Simulation summary

Formula & Case & Method & Remark & Minimum segregation energy over all sites, relative to the most stable bulk W site (negative if bound) [eV] \\
\hline
N at the Σ3 (111)[1-10] symmetric tilt grain boundary in bcc W & 1.44 solute atoms per nm² & r2SCAN & this method missed its lab check & -3.28 \\